{"formula": "the reaction HCOOH* → CHOH* + O* on Rh(111) precovered with 1.3 acac per nm²", "case": "1.57 nm² cell, acac: acetylacetonate", "xc": "harmonic transition-state theory on optB88-vdW//rev-vdW-DF2", "remark": "the same calculation in rev-vdW-DF2 missed its lab check on clean surfaces' barriers; the barrier may be too high, as the path starts above the reactants' lowest state; any barrier to entering the layer is left out", "log10 of the reaction probability per collision from the gas (300 °C, if the layer doesn't block it)": -6.1}
{"formula": "reaction Ir(CH2CHCHCH2)(Cp)* → Ir(CH2CHCHCH2)* + (Cp)* on Ir(211) precovered with 7.7 NH per nm²", "case": "supercell area of 1.82 nm²", "xc": "harmonic transition-state theory on optB88-vdW//rev-vdW-DF2", "remark": "the same calculation in rev-vdW-DF2 missed its lab check on clean surfaces' barriers; any barrier to entering the layer is left out; may be too fast, as any rise to the separated fragments isn't counted", "log10 of the reaction probability per collision from the gas (300 °C, if the layer doesn't block it)": -1.3}